First-principles data

Within GGA-PBEsol, the band of the rock of NH2 bonded to Si (mixed with the antisymmetric Si-N stretch of NH bonded to two Si; 4 modes per cell) at the reacting site before the step N-H* + HfCl4 → N-HfCl3* + HCl on β-Si3N4(0001) surface terminated with 6.0 NH2 and 6.0 NH per nm² (1.5 nm² cell) (remark: not checked against measurements; less sure, as it couples to atoms that were held; rough, from few k-points) is found to have an infrared intensity (per cell, summed over both in-plane directions) of 790 km/mol.

the gas-phase dissociative ionization e⁻ + Cu(acac)(PMe3) → Cu(PMe3)⁺ + acac + 2 e⁻ (acac: acetylacetonato) was studied in B2GP-PLYP-D3(BJ)//ωB97X-D3(BJ) (remark: not checked against measurements), where its thermochemical threshold energy at 0 K equals 9.66 eV.

Within r2SCAN+rVV10, the band of the Mo-O stretch of O bonded to Ge and Mo (one mode per cell) at the reacting site before the step MoO2Cl* → MoO2* + Cl* (earlier: MoO2Cl2 dissociates at its bond to Cl) on bare Ge(100), with buckled dimers (p(2×2)) (1.3 nm² cell) is found to have a mean length of the stretching bonds of 1.836 Å and a Cartesian force constant between the bond's two atoms (along the bond) of 22.9 eV/Å².

a V_Si(H)_3 complex in the near-interface region of HfSiO4 on Si(001) (3.1 Å into the Si from interface 1, the upper (001) face of Si against HfSiO4) was studied in r²SCAN (remark: one site in one model; includes a wider rearrangement of the stack; the defect moves or rebonds away from this site; not checked against measurements), where its binding energy (positive if bound) relative to 3 free H atoms (charge 0 before and after) equals 7.73 eV, its binding energy (positive if bound) relative to 3 free H atoms (charge -1 before and after) equals 8.03 eV, its binding energy (positive if bound) relative to 3 free H atoms (Fermi level at the VBM of Si) equals 7.81 eV, its binding energy (positive if bound) relative to 3 free H atoms (Fermi level at mid-gap of Si) equals 7.73 eV and its binding energy (positive if bound) relative to 3 free H atoms (Fermi level at the CBM of Si) equals 7.76 eV.